compound	symmetry	method	result
Al$_2$Fe$_3$Si$_4$	No. 63	r²SCAN	net spin moment 0.00 Bohr magnetons per atom
PdNi$_2$Co$_{15}$	No. 162	r2SCAN+DMFT at 600 K with a fixed double counting, paramagnetic	PM-state E$_{gap}$ (DMFT) 0.0 eV; largest single-axis instantaneous local moment from dynamical mean-field theory 1.65 μB; largest PM-state long-lived site magnetic moment along one axis calculated with DMFT 1.00 μB